{"formula": "LaY₄", "sg": "I4/m", "xc": "HSE06", "polycrystalline transverse sound velocity [km s⁻¹]": 1.912, "θ_D^el [K]": 194.9}
{"formula": "ZrTi₃O₈", "sg": "Pm", "case": "-1.2% uniaxial strain along [010]", "xc": "DD-RSH-CAM", "calculated electronic band gap [eV]": 5.3}
{"formula": "Sc₄RhCo₃", "sg": "P4/mmm", "xc": "SevenNet-l3i5 (machine-learned potential)", "K_0 [GPa]": 136}
{"formula": "La₂TaNbO₈", "sg": "C2", "case": "-0.8% biaxial strain in the (100) plane", "xc": "PBE0", "calculated electronic band gap [eV]": 6.1}
{"formula": "ZrW₃O₈", "sg": "Cm", "xc": "PBEsol", "cell volume per atom [A^3/atom]": 13}
{"formula": "Zr₆GeBi₂", "sg": "P-62c", "xc": "PBEsol", "energy relative to the P-62m ordering with 50% unlike pairs [meV atom⁻¹]": 117.6}
{"formula": "NiGe", "sg": "P6₃/mmc", "xc": "HSE06", "electronic DOS in a window of about ±0.2 eV centered on the Fermi energy [states/eV per atom]": 0.346, "Fermi-surface average of v_F [10⁵ m/s]": 9.653}
{"formula": "MnNiSeS", "sg": "Pmm2", "case": "+2% uniaxial strain along [010]", "xc": "rev-vdW-DF2", "electronic DOS in a window of about ±0.2 eV centered on the Fermi energy [states/eV per atom]": 0.602, "Fermi-surface average of v_F [10⁵ m/s]": 2.835, "energy difference ΔE with respect to the unstrained lattice [meV atom⁻¹]": 2.628, "uniaxial stress (+ tensile, − compressive) [GPa]": 2.497}